Relaxed structures from a DFT study of atomic Cl adsorbed on Si-terminated NbSi2(10-12) precovered with 13.7 F per nm²

They can include metastable forms and reference structures, such as a clean host or a free molecule. Learned potentials proposed many of the starting structures, and made any amorphous part.

A slab (F21Nb27Si60), relaxed in rev-vdW-DF2 with the first 45 atoms held:
108
Lattice="14.3393 0 0 -4.658 10.7008 0 0 0 22.5" pbc="T T F"
Si 10.837 1.617 6
Si 6.56 2.243 6.037
Si -0.275 5.184 6
Si 9.787 5.81 6.037
Si 2.952 8.751 6
Si -1.325 9.377 6.037
Si 13.782 0.504 6.487
Si 2.67 4.071 6.487
Si 5.897 7.638 6.487
Nb 8.364 0.541 6.881
Si 4.105 1.081 6.863
Nb 11.592 4.108 6.881
Si 7.332 4.648 6.863
Nb 0.479 7.674 6.881
Si 10.559 8.215 6.863
Nb 0.284 2.986 7.313
Nb 3.511 6.553 7.313
Nb 6.738 10.12 7.313
Nb 1.702 0.082 7.744
Nb 4.929 3.648 7.744
Nb 8.156 7.215 7.744
Si 9.119 3.031 7.763
Si -1.993 6.598 7.763
Si 1.234 10.165 7.763
Si 12.238 1.901 8.138
Si 1.126 5.468 8.138
Si 4.353 9.035 8.138
Si 6.803 2.023 8.588
Si 2.526 2.649 8.626
Si 10.03 5.59 8.588
Si 5.753 6.216 8.626
Si -1.082 9.157 8.588
Si 8.981 9.783 8.626
Si 9.748 0.911 9.076
Si -1.364 4.478 9.076
Si 1.863 8.045 9.076
Nb 4.331 0.947 9.47
Si 0.071 1.487 9.451
Nb 7.558 4.514 9.47
Si 3.298 5.054 9.451
Nb 10.785 8.081 9.47
Si 6.525 8.621 9.451
Nb 10.589 3.393 9.901
Nb -0.523 6.96 9.901
Nb 2.704 10.526 9.901
Nb 11.988 0.471 10.242
Nb 4.092 7.605 10.245
Si 5.1 3.402 10.33
Nb 0.908 4.056 10.313
Si 8.313 7.021 10.399
Si -2.805 10.537 10.401
Si 8.229 2.302 10.69
Si 11.464 5.879 10.727
Si 0.351 9.453 10.751
Si 1.749 6.626 11.132
Si 2.784 2.411 11.164
Si 12.875 3.039 11.232
Si 5.998 6.028 11.203
Si 9.213 9.557 11.246
Si 4.937 10.161 11.263
Si 5.712 1.329 11.64
Si 8.982 4.917 11.641
Si -2.133 8.412 11.677
Nb 3.562 4.919 11.989
Si 10.453 1.808 12.089
Si 2.533 8.973 12.096
Nb 0.273 1.331 12.197
Si -0.696 5.497 12.182
Nb 6.677 8.462 12.157
Nb 6.59 3.79 12.379
Nb 3.444 0.238 12.469
Nb 9.852 7.322 12.475
Si 12.307 0.176 12.782
Nb 7.946 0.832 12.81
Nb 11.254 4.37 12.794
Si 4.32 7.328 12.789
Si 1.275 3.854 12.862
Nb 0.175 8.001 12.852
Si 8.903 3.139 13.375
F 4.663 3.673 13.604
Si 3.18 2.458 13.724
Si 1.95 6.229 13.683
F 6.72 5.215 14.113
Si -2.489 6.562 14.056
Si 7.212 6.859 14.153
F 9.878 8.871 14.192
Si -3.866 10.459 14.202
F 9.275 0.074 14.421
F 12.495 3.595 14.409
F 8.839 6.509 14.378
Si 5.602 9.378 14.433
F -2.273 9.966 14.367
Si -0.747 2.288 14.493
Si 0.385 10.639 14.521
F 6.601 0.606 14.602
F 9.736 3.878 14.635
F -1.162 7.484 14.565
F 0.873 9.052 14.809
F 4.461 8.464 15.164
F 12.562 1.379 15.341
F 3.058 2.764 15.295
F 2.221 5.988 15.259
F 0.215 2.922 15.608
F 11.366 6.263 15.568
F 6.551 9.786 15.65
F 0.509 0.073 15.746
F 6.806 7.078 15.685
F 4.543 0.321 15.988

A slab (F21Nb27Si60), relaxed in rev-vdW-DF2 with the first 45 atoms held:
108
Lattice="14.3393 0 0 -4.658 10.7008 0 0 0 22.5" pbc="T T F"
Si 10.837 1.617 6
Si 6.56 2.243 6.037
Si -0.275 5.184 6
Si 9.787 5.81 6.037
Si 2.952 8.751 6
Si -1.325 9.377 6.037
Si 13.782 0.504 6.487
Si 2.67 4.071 6.487
Si 5.897 7.638 6.487
Nb 8.364 0.541 6.881
Si 4.105 1.081 6.863
Nb 11.592 4.108 6.881
Si 7.332 4.648 6.863
Nb 0.479 7.674 6.881
Si 10.559 8.215 6.863
Nb 0.284 2.986 7.313
Nb 3.511 6.553 7.313
Nb 6.738 10.12 7.313
Nb 1.702 0.082 7.744
Nb 4.929 3.648 7.744
Nb 8.156 7.215 7.744
Si 9.119 3.031 7.763
Si -1.993 6.598 7.763
Si 1.234 10.165 7.763
Si 12.238 1.901 8.138
Si 1.126 5.468 8.138
Si 4.353 9.035 8.138
Si 6.803 2.023 8.588
Si 2.526 2.649 8.626
Si 10.03 5.59 8.588
Si 5.753 6.216 8.626
Si -1.082 9.157 8.588
Si 8.981 9.783 8.626
Si 9.748 0.911 9.076
Si -1.364 4.478 9.076
Si 1.863 8.045 9.076
Nb 4.331 0.947 9.47
Si 0.071 1.487 9.451
Nb 7.558 4.514 9.47
Si 3.298 5.054 9.451
Nb 10.785 8.081 9.47
Si 6.525 8.621 9.451
Nb 10.589 3.393 9.901
Nb -0.523 6.96 9.901
Nb 2.704 10.526 9.901
Nb 11.993 0.468 10.242
Nb 4.09 7.6 10.245
Si 5.107 3.4 10.326
Nb 0.911 4.055 10.301
Si 8.314 7.023 10.401
Si -2.814 10.533 10.39
Si 8.23 2.297 10.685
Si 11.458 5.878 10.724
Si 0.36 9.44 10.74
Si 1.751 6.609 11.134
Si 2.809 2.424 11.157
Si 12.874 3.046 11.246
Si 6.011 6.039 11.189
Si 9.211 9.564 11.259
Si 4.935 10.165 11.266
Si 5.701 1.33 11.645
Si 8.979 4.921 11.64
Si -2.132 8.405 11.671
Nb 3.591 4.896 12.016
Si 10.45 1.814 12.097
Si 2.53 8.98 12.097
Nb 0.286 1.349 12.245
Si -0.719 5.499 12.178
Nb 6.679 8.466 12.161
Nb 3.425 0.207 12.437
Nb 6.567 3.801 12.392
Nb 9.849 7.327 12.479
Si 12.268 0.208 12.788
Nb 7.94 0.84 12.812
Si 1.227 3.953 12.838
Nb 11.242 4.377 12.795
Si 4.317 7.347 12.79
Nb 0.181 7.997 12.848
Si 8.888 3.144 13.38
F 4.796 3.892 13.517
Si 2.723 2.262 13.709
Si 2.016 6.286 13.707
F 6.796 5.251 14.131
Si -2.486 6.563 14.064
Si 7.25 6.885 14.174
F 9.811 8.868 14.216
Si -3.893 10.432 14.212
F -2.315 9.877 14.317
F 9.254 0.065 14.424
F 12.426 3.569 14.427
F 8.879 6.538 14.391
Si 5.605 9.383 14.44
Si -0.788 2.289 14.52
Si 0.348 10.676 14.507
F 6.569 0.634 14.594
F 9.713 3.904 14.63
F -1.137 7.455 14.567
F 0.841 9.087 14.793
F 2.946 2.736 15.226
F 4.478 8.455 15.175
F 2.275 6.027 15.28
F 12.577 1.371 15.414
F 0.18 2.981 15.598
F 11.365 6.283 15.578
F 6.853 7.12 15.706
F 6.545 9.811 15.655
F 0.55 0.071 15.761
F 4.501 0.356 15.972

A slab (F21Nb27Si60), relaxed in rev-vdW-DF2 with the first 45 atoms held:
108
Lattice="14.3393 0 0 -4.658 10.7008 0 0 0 22.5" pbc="T T F"
Si 10.837 1.617 6
Si 6.56 2.243 6.037
Si -0.275 5.184 6
Si 9.787 5.81 6.037
Si 2.952 8.751 6
Si -1.325 9.377 6.037
Si 13.782 0.504 6.487
Si 2.67 4.071 6.487
Si 5.897 7.638 6.487
Nb 8.364 0.541 6.881
Si 4.105 1.081 6.863
Nb 11.592 4.108 6.881
Si 7.332 4.648 6.863
Nb 0.479 7.674 6.881
Si 10.559 8.215 6.863
Nb 0.284 2.986 7.313
Nb 3.511 6.553 7.313
Nb 6.738 10.12 7.313
Nb 1.702 0.082 7.744
Nb 4.929 3.648 7.744
Nb 8.156 7.215 7.744
Si 9.119 3.031 7.763
Si -1.993 6.598 7.763
Si 1.234 10.165 7.763
Si 12.238 1.901 8.138
Si 1.126 5.468 8.138
Si 4.353 9.035 8.138
Si 6.803 2.023 8.588
Si 2.526 2.649 8.626
Si 10.03 5.59 8.588
Si 5.753 6.216 8.626
Si -1.082 9.157 8.588
Si 8.981 9.783 8.626
Si 9.748 0.911 9.076
Si -1.364 4.478 9.076
Si 1.863 8.045 9.076
Nb 4.331 0.947 9.47
Si 0.071 1.487 9.451
Nb 7.558 4.514 9.47
Si 3.298 5.054 9.451
Nb 10.785 8.081 9.47
Si 6.525 8.621 9.451
Nb 10.589 3.393 9.901
Nb -0.523 6.96 9.901
Nb 2.704 10.526 9.901
Nb 11.993 0.461 10.25
Si 5.094 3.41 10.338
Nb 0.905 4.053 10.303
Nb 4.091 7.621 10.302
Si 8.33 7.011 10.382
Si -2.807 10.533 10.408
Si 8.216 2.299 10.693
Si 11.453 5.885 10.732
Si 0.35 9.457 10.735
Si 1.756 6.662 11.149
Si 2.806 2.424 11.17
Si 12.875 3.049 11.225
Si 5.995 6.013 11.188
Si 9.204 9.564 11.267
Si 4.939 10.142 11.255
Si 5.718 1.34 11.645
Si 8.982 4.91 11.644
Si -2.152 8.412 11.672
Nb 3.548 4.964 12.003
Si 2.483 9.006 12.048
Si 10.389 1.815 12.08
Nb 6.715 8.442 12.071
Nb 0.265 1.34 12.208
Si -0.689 5.487 12.194
Nb 6.596 3.788 12.379
Nb 3.459 0.233 12.459
Nb 9.825 7.326 12.482
Si 12.229 0.418 12.807
Nb 7.943 0.804 12.815
Si 1.269 3.75 12.835
Nb 11.246 4.368 12.797
Nb 0.139 8.015 12.837
Si 4.408 7.34 12.97
Si 8.885 3.137 13.411
F 4.669 3.662 13.628
Si 1.719 6.027 13.637
Si 3.256 2.444 13.72
F 6.72 5.224 14.079
Si -2.533 6.547 14.081
Si 7.161 6.898 14.094
Si 6.063 9.789 14.115
F 9.838 8.908 14.218
Si -3.846 10.465 14.206
F -2.263 9.93 14.324
F 12.445 3.517 14.411
F 8.787 6.552 14.389
F 4.586 10.575 14.416
Si -0.715 2.288 14.534
F -1.184 7.462 14.548
F 3.989 7.818 14.499
Si 0.396 10.591 14.516
F 6.608 0.563 14.61
F 9.72 3.897 14.653
F 0.873 9 14.808
F 1.831 5.915 15.243
F 3.066 2.748 15.285
F 12.711 1.386 15.511
F 0.258 3.047 15.561
F 11.325 6.3 15.601
F 6.675 7.117 15.6
F 6.532 9.746 15.636
F 0.622 0.105 15.76
F 4.54 0.271 15.979

A slab (F21Nb27Si60), relaxed in rev-vdW-DF2 with the first 45 atoms held:
108
Lattice="14.3393 0 0 -4.658 10.7008 0 0 0 22.5" pbc="T T F"
Si 10.837 1.617 6
Si 6.56 2.243 6.037
Si -0.275 5.184 6
Si 9.787 5.81 6.037
Si 2.952 8.751 6
Si -1.325 9.377 6.037
Si 13.782 0.504 6.487
Si 2.67 4.071 6.487
Si 5.897 7.638 6.487
Nb 8.364 0.541 6.881
Si 4.105 1.081 6.863
Nb 11.592 4.108 6.881
Si 7.332 4.648 6.863
Nb 0.479 7.674 6.881
Si 10.559 8.215 6.863
Nb 0.284 2.986 7.313
Nb 3.511 6.553 7.313
Nb 6.738 10.12 7.313
Nb 1.702 0.082 7.744
Nb 4.929 3.648 7.744
Nb 8.156 7.215 7.744
Si 9.119 3.031 7.763
Si -1.993 6.598 7.763
Si 1.234 10.165 7.763
Si 12.238 1.901 8.138
Si 1.126 5.468 8.138
Si 4.353 9.035 8.138
Si 6.803 2.023 8.588
Si 2.526 2.649 8.626
Si 10.03 5.59 8.588
Si 5.753 6.216 8.626
Si -1.082 9.157 8.588
Si 8.981 9.783 8.626
Si 9.748 0.911 9.076
Si -1.364 4.478 9.076
Si 1.863 8.045 9.076
Nb 4.331 0.947 9.47
Si 0.071 1.487 9.451
Nb 7.558 4.514 9.47
Si 3.298 5.054 9.451
Nb 10.785 8.081 9.47
Si 6.525 8.621 9.451
Nb 10.589 3.393 9.901
Nb -0.523 6.96 9.901
Nb 2.704 10.526 9.901
Nb 11.993 0.462 10.259
Si 5.084 3.414 10.339
Nb 0.918 4.063 10.341
Nb 4.092 7.587 10.255
Si 8.324 7.004 10.376
Si -2.81 10.536 10.407
Si 8.21 2.304 10.691
Si 11.419 5.884 10.728
Si 0.307 9.459 10.703
Si 2.85 2.421 11.157
Si 12.883 3.061 11.232
Si 6.008 6.016 11.174
Si 1.756 6.663 11.206
Si 4.966 10.197 11.213
Si 9.224 9.57 11.26
Si 5.717 1.345 11.661
Si 8.963 4.917 11.656
Si -2.189 8.406 11.675
Nb 3.539 4.936 12.008
Si 10.382 1.842 12.072
Si -0.814 5.514 12.144
Nb 6.724 8.467 12.071
Si 2.449 9.004 12.055
Nb 0.253 1.328 12.204
Nb 6.583 3.793 12.377
Nb 3.459 0.224 12.461
Nb 9.798 7.329 12.494
Si 12.225 0.486 12.814
Nb 7.958 0.804 12.81
Nb 11.226 4.371 12.801
Si 4.418 7.892 12.805
Nb 0.085 8.037 12.814
Si 1.32 3.61 12.89
Si 8.863 3.138 13.408
F 4.662 3.671 13.62
Si 1.284 5.774 13.579
F 4.029 6.499 13.727
Si 3.276 2.409 13.758
F 6.683 5.232 14.077
Si -2.571 6.565 14.068
Si 7.135 6.892 14.082
F 9.798 8.913 14.227
Si 6.17 9.855 14.157
Si -3.866 10.462 14.201
F -2.286 9.92 14.313
F 12.483 3.551 14.411
F 8.742 6.571 14.436
F 4.672 10.61 14.447
Si -0.695 2.307 14.54
F -1.223 7.495 14.534
Si 0.41 10.536 14.503
F 6.625 0.512 14.601
F 9.706 3.891 14.653
F 0.926 8.938 14.765
F 1.596 6.033 15.143
F 3.163 2.685 15.338
F 12.718 1.421 15.521
F 0.287 3.035 15.584
F 11.315 6.3 15.597
F 6.542 7.138 15.55
F 6.622 9.759 15.679
F 0.613 0.106 15.756
F 4.568 0.168 15.981

A slab (ClF21Nb27Si60), relaxed in rev-vdW-DF2 with the first 45 atoms held:
109
Lattice="14.3393 0 0 -4.658 10.7008 0 0 0 22.5" pbc="T T F"
Si 10.837 1.617 6
Si 6.56 2.243 6.037
Si -0.275 5.184 6
Si 9.787 5.81 6.037
Si 2.952 8.751 6
Si -1.325 9.377 6.037
Si 13.782 0.504 6.487
Si 2.67 4.071 6.487
Si 5.897 7.638 6.487
Nb 8.364 0.541 6.881
Si 4.105 1.081 6.863
Nb 11.592 4.108 6.881
Si 7.332 4.648 6.863
Nb 0.479 7.674 6.881
Si 10.559 8.215 6.863
Nb 0.284 2.986 7.313
Nb 3.511 6.553 7.313
Nb 6.738 10.12 7.313
Nb 1.702 0.082 7.744
Nb 4.929 3.648 7.744
Nb 8.156 7.215 7.744
Si 9.119 3.031 7.763
Si -1.993 6.598 7.763
Si 1.234 10.165 7.763
Si 12.238 1.901 8.138
Si 1.126 5.468 8.138
Si 4.353 9.035 8.138
Si 6.803 2.023 8.588
Si 2.526 2.649 8.626
Si 10.03 5.59 8.588
Si 5.753 6.216 8.626
Si -1.082 9.157 8.588
Si 8.981 9.783 8.626
Si 9.748 0.911 9.076
Si -1.364 4.478 9.076
Si 1.863 8.045 9.076
Nb 4.331 0.947 9.47
Si 0.071 1.487 9.451
Nb 7.558 4.514 9.47
Si 3.298 5.054 9.451
Nb 10.785 8.081 9.47
Si 6.525 8.621 9.451
Nb 10.589 3.393 9.901
Nb -0.523 6.96 9.901
Nb 2.704 10.526 9.901
Nb 11.994 0.456 10.235
Nb 0.915 4.06 10.324
Nb 4.094 7.588 10.252
Si 5.079 3.42 10.356
Si 8.309 7.014 10.387
Si -2.819 10.535 10.389
Si 8.216 2.302 10.689
Si 11.436 5.882 10.714
Si 0.32 9.447 10.698
Si 2.85 2.422 11.174
Si 12.873 3.039 11.231
Si 6.001 6.025 11.195
Si 1.763 6.648 11.203
Si 4.958 10.203 11.22
Si 9.223 9.569 11.257
Si 8.98 4.923 11.632
Si 5.695 1.345 11.669
Si -2.167 8.402 11.664
Nb 3.526 4.913 12.039
Si 2.455 9.015 12.048
Si 10.442 1.822 12.094
Nb 6.727 8.503 12.132
Nb 0.257 1.321 12.234
Si -0.795 5.502 12.156
Nb 3.429 0.173 12.426
Nb 6.601 3.802 12.382
Nb 9.835 7.327 12.478
Si 12.237 0.301 12.791
Nb 7.96 0.829 12.803
Nb 11.232 4.372 12.782
Si 4.405 7.891 12.802
Nb 0.11 8.02 12.814
Si 1.185 3.697 12.85
Si 8.889 3.148 13.376
Si 1.313 5.814 13.674
F 3.998 6.518 13.702
Si 2.864 2.199 13.779
Si -2.511 6.564 14.035
Cl 4.707 3.723 14.069
F 6.871 5.294 14.092
Si 7.296 6.928 14.142
F 9.8 8.881 14.215
Si -3.901 10.44 14.22
F -2.322 9.894 14.325
F 9.418 0.185 14.426
F 12.395 3.546 14.404
F 8.91 6.577 14.422
Si 5.779 9.52 14.438
Si -0.784 2.3 14.533
F -1.198 7.511 14.546
Si 0.39 10.56 14.475
F 6.608 0.541 14.572
F 9.684 3.887 14.65
F 0.925 8.973 14.754
F 4.59 8.597 15.12
F 1.662 5.939 15.243
F 12.597 1.385 15.445
F 2.643 2.316 15.371
F 0.13 3.044 15.621
F 11.391 6.211 15.552
F 6.84 7.156 15.66
F 6.687 9.845 15.703
F 0.532 0.068 15.77
F 4.558 0.217 15.951

A slab (ClF21Nb27Si60), relaxed in rev-vdW-DF2 with the first 45 atoms held:
109
Lattice="14.3393 0 0 -4.658 10.7008 0 0 0 22.5" pbc="T T F"
Si 10.837 1.617 6
Si 6.56 2.243 6.037
Si -0.275 5.184 6
Si 9.787 5.81 6.037
Si 2.952 8.751 6
Si -1.325 9.377 6.037
Si 13.782 0.504 6.487
Si 2.67 4.071 6.487
Si 5.897 7.638 6.487
Nb 8.364 0.541 6.881
Si 4.105 1.081 6.863
Nb 11.592 4.108 6.881
Si 7.332 4.648 6.863
Nb 0.479 7.674 6.881
Si 10.559 8.215 6.863
Nb 0.284 2.986 7.313
Nb 3.511 6.553 7.313
Nb 6.738 10.12 7.313
Nb 1.702 0.082 7.744
Nb 4.929 3.648 7.744
Nb 8.156 7.215 7.744
Si 9.119 3.031 7.763
Si -1.993 6.598 7.763
Si 1.234 10.165 7.763
Si 12.238 1.901 8.138
Si 1.126 5.468 8.138
Si 4.353 9.035 8.138
Si 6.803 2.023 8.588
Si 2.526 2.649 8.626
Si 10.03 5.59 8.588
Si 5.753 6.216 8.626
Si -1.082 9.157 8.588
Si 8.981 9.783 8.626
Si 9.748 0.911 9.076
Si -1.364 4.478 9.076
Si 1.863 8.045 9.076
Nb 4.331 0.947 9.47
Si 0.071 1.487 9.451
Nb 7.558 4.514 9.47
Si 3.298 5.054 9.451
Nb 10.785 8.081 9.47
Si 6.525 8.621 9.451
Nb 10.589 3.393 9.901
Nb -0.523 6.96 9.901
Nb 2.704 10.526 9.901
Nb 4.098 7.601 10.249
Nb 12.008 0.479 10.267
Si 5.111 3.398 10.315
Nb 0.888 4.068 10.389
Si 8.314 7.033 10.409
Si -2.806 10.513 10.374
Si 8.211 2.304 10.68
Si 11.455 5.879 10.716
Si 0.362 9.415 10.731
Si 2.831 2.403 11.122
Si 5.994 6.05 11.199
Si 1.741 6.625 11.248
Si 4.931 10.16 11.239
Si 12.872 3.038 11.261
Si 9.229 9.581 11.289
Si 5.709 1.339 11.638
Si 8.953 4.937 11.638
Si -2.121 8.388 11.663
Nb 3.547 4.85 12.028
Si 10.367 1.842 12.052
Si -0.799 5.56 12.103
Si 2.51 9.006 12.089
Nb 0.35 1.343 12.186
Nb 6.7 8.494 12.153
Nb 3.459 0.182 12.409
Nb 6.535 3.816 12.387
Nb 9.865 7.335 12.482
Si 12.087 0.281 12.822
Nb 7.946 0.839 12.802
Nb 11.186 4.36 12.768
Si 4.363 7.567 12.798
Nb 0.157 8.01 12.884
Si 1.204 3.875 12.994
Si 8.844 3.169 13.387
F 4.82 3.87 13.556
Si 2.75 2.237 13.661
F 6.778 5.318 14.14
Si 2.899 6.153 14.094
Si -2.462 6.497 14.071
Si 13.183 1.943 14.158
Si 7.276 6.935 14.168
F 9.855 8.918 14.229
F -2.208 9.806 14.237
Si -3.762 10.444 14.208
F 9.289 0.081 14.415
F 12.121 3.244 14.388
F 8.905 6.562 14.376
Si 4.996 0.127 14.509
F 1.529 7.005 14.461
Si 5.731 9.466 14.492
F 6.593 0.693 14.598
F 9.625 3.943 14.646
F -1.147 7.428 14.587
F 0.714 9.225 14.798
Cl 0.398 4.392 14.939
F 2.931 2.623 15.217
F 4.704 8.574 15.38
F 3.44 5.797 15.546
F 11.395 6.186 15.583
F 6.719 10.034 15.622
F 13.188 1.578 15.709
F 6.943 7.205 15.711
F 0.85 0.073 15.767
F 4.528 0.548 15.975

A slab (ClF21Nb27Si60), relaxed in rev-vdW-DF2 with the first 45 atoms held:
109
Lattice="14.3393 0 0 -4.658 10.7008 0 0 0 22.5" pbc="T T F"
Si 10.837 1.617 6
Si 6.56 2.243 6.037
Si -0.275 5.184 6
Si 9.787 5.81 6.037
Si 2.952 8.751 6
Si -1.325 9.377 6.037
Si 13.782 0.504 6.487
Si 2.67 4.071 6.487
Si 5.897 7.638 6.487
Nb 8.364 0.541 6.881
Si 4.105 1.081 6.863
Nb 11.592 4.108 6.881
Si 7.332 4.648 6.863
Nb 0.479 7.674 6.881
Si 10.559 8.215 6.863
Nb 0.284 2.986 7.313
Nb 3.511 6.553 7.313
Nb 6.738 10.12 7.313
Nb 1.702 0.082 7.744
Nb 4.929 3.648 7.744
Nb 8.156 7.215 7.744
Si 9.119 3.031 7.763
Si -1.993 6.598 7.763
Si 1.234 10.165 7.763
Si 12.238 1.901 8.138
Si 1.126 5.468 8.138
Si 4.353 9.035 8.138
Si 6.803 2.023 8.588
Si 2.526 2.649 8.626
Si 10.03 5.59 8.588
Si 5.753 6.216 8.626
Si -1.082 9.157 8.588
Si 8.981 9.783 8.626
Si 9.748 0.911 9.076
Si -1.364 4.478 9.076
Si 1.863 8.045 9.076
Nb 4.331 0.947 9.47
Si 0.071 1.487 9.451
Nb 7.558 4.514 9.47
Si 3.298 5.054 9.451
Nb 10.785 8.081 9.47
Si 6.525 8.621 9.451
Nb 10.589 3.393 9.901
Nb -0.523 6.96 9.901
Nb 2.704 10.526 9.901
Nb 11.982 0.509 10.319
Nb 0.918 4.054 10.329
Nb 4.09 7.58 10.253
Si 5.1 3.42 10.369
Si 8.297 6.988 10.378
Si -2.804 10.577 10.37
Si 8.226 2.287 10.705
Si 11.452 5.884 10.676
Si 0.323 9.427 10.735
Si 2.852 2.422 11.165
Si 5.994 5.992 11.203
Si 1.744 6.611 11.222
Si 9.286 9.564 11.159
Si 4.968 10.2 11.231
Si 12.857 3.032 11.261
Si 8.984 4.9 11.617
Si -2.122 8.477 11.644
Si 5.694 1.327 11.66
Nb 3.54 4.894 12.043
Si -0.706 5.439 12.049
Si 2.463 9.007 12.038
Si 10.313 1.909 12.085
Nb 0.3 1.345 12.216
Nb 6.727 8.466 12.16
Nb 6.684 3.769 12.404
Nb 9.829 7.334 12.418
Nb 3.419 0.189 12.451
Si 12.498 0.017 12.779
Nb 7.934 0.791 12.802
Nb 11.236 4.439 12.782
Si 4.392 7.825 12.773
Si 1.188 3.787 12.888
Nb 0.111 7.97 12.89
Si -2.214 6.737 13.394
F 3.973 6.487 13.72
Si 2.847 2.248 13.765
Si 8.857 3.091 13.8
Si 1.307 5.859 13.874
Cl 4.77 3.706 14.072
F 6.952 5.289 14.118
F 9.962 8.836 14.119
Si 7.365 6.921 14.165
Si -3.895 10.457 14.201
F 9.434 0.059 14.357
Si -0.876 2.36 14.405
F 12.543 3.799 14.426
F 8.993 6.618 14.418
F 9.893 4.22 14.546
Si 5.757 9.395 14.481
F -2.308 10.023 14.487
Si 0.364 10.59 14.497
F 6.609 0.495 14.568
F -1.418 7.421 14.701
F 0.839 8.988 14.803
F 12.19 1.477 14.928
F 8.608 2.327 15.218
F 4.621 8.511 15.25
F 2.607 2.389 15.355
F 1.803 5.793 15.409
F 0.258 0.012 15.697
F -0.057 2.701 15.732
F 6.94 7.147 15.694
F 6.716 9.828 15.678
F 4.568 0.3 15.972

A slab (ClF21Nb27Si60), relaxed in rev-vdW-DF2 with the first 45 atoms held:
109
Lattice="14.3393 0 0 -4.658 10.7008 0 0 0 22.5" pbc="T T F"
Si 10.837 1.617 6
Si 6.56 2.243 6.037
Si -0.275 5.184 6
Si 9.787 5.81 6.037
Si 2.952 8.751 6
Si -1.325 9.377 6.037
Si 13.782 0.504 6.487
Si 2.67 4.071 6.487
Si 5.897 7.638 6.487
Nb 8.364 0.541 6.881
Si 4.105 1.081 6.863
Nb 11.592 4.108 6.881
Si 7.332 4.648 6.863
Nb 0.479 7.674 6.881
Si 10.559 8.215 6.863
Nb 0.284 2.986 7.313
Nb 3.511 6.553 7.313
Nb 6.738 10.12 7.313
Nb 1.702 0.082 7.744
Nb 4.929 3.648 7.744
Nb 8.156 7.215 7.744
Si 9.119 3.031 7.763
Si -1.993 6.598 7.763
Si 1.234 10.165 7.763
Si 12.238 1.901 8.138
Si 1.126 5.468 8.138
Si 4.353 9.035 8.138
Si 6.803 2.023 8.588
Si 2.526 2.649 8.626
Si 10.03 5.59 8.588
Si 5.753 6.216 8.626
Si -1.082 9.157 8.588
Si 8.981 9.783 8.626
Si 9.748 0.911 9.076
Si -1.364 4.478 9.076
Si 1.863 8.045 9.076
Nb 4.331 0.947 9.47
Si 0.071 1.487 9.451
Nb 7.558 4.514 9.47
Si 3.298 5.054 9.451
Nb 10.785 8.081 9.47
Si 6.525 8.621 9.451
Nb 10.589 3.393 9.901
Nb -0.523 6.96 9.901
Nb 2.704 10.526 9.901
Nb 11.991 0.465 10.25
Nb 4.098 7.598 10.25
Si 5.096 3.416 10.335
Nb 0.908 4.054 10.296
Si 8.307 7.002 10.406
Si -2.819 10.536 10.385
Si 8.24 2.297 10.689
Si 11.454 5.871 10.712
Si 0.353 9.444 10.74
Si 1.75 6.614 11.129
Si 2.805 2.426 11.155
Si 12.875 3.041 11.239
Si 9.213 9.553 11.247
Si 6.032 6.04 11.267
Si 4.957 10.162 11.256
Si 5.696 1.353 11.636
Si 8.966 4.849 11.668
Si -2.128 8.41 11.668
Nb 3.556 4.909 12.025
Si 10.448 1.826 12.084
Si 2.51 8.97 12.073
Nb 0.288 1.343 12.229
Si -0.719 5.515 12.17
Nb 6.697 8.499 12.212
Nb 3.415 0.21 12.432
Nb 6.566 3.785 12.405
Nb 9.862 7.294 12.446
Si 12.284 0.206 12.794
Nb 7.954 0.85 12.769
Si 1.211 3.97 12.835
Nb 11.265 4.366 12.789
Si 4.307 7.404 12.798
Nb 0.175 8.011 12.854
Si 8.849 3.134 13.61
Si 2.686 2.258 13.72
Si 2.043 6.339 13.71
Si -2.453 6.579 14.033
Cl 4.789 4.066 14.062
F 9.916 8.796 14.156
Si -3.911 10.415 14.187
F 8.844 6.362 14.252
F 12.589 3.689 14.384
F -2.312 9.953 14.374
F 4.408 10.665 14.405
Si 5.011 0.021 14.492
Si -0.769 2.305 14.508
F 7.581 3.844 14.499
Si 7.465 7.306 14.512
Si 5.548 9.402 14.465
F 6.544 0.736 14.553
F 10.019 3.772 14.639
F -1.149 7.513 14.579
F 0.874 9.142 14.777
F 6.454 6.193 15.069
F 12.453 1.45 15.291
F 2.706 2.507 15.308
F 2.277 6.041 15.281
F 4.583 8.383 15.295
F 11.386 6.262 15.536
F 0.387 0.01 15.716
F 0.158 2.877 15.679
F 6.396 10.046 15.653
F 7.979 8.02 15.845
F 4.517 0.392 15.963
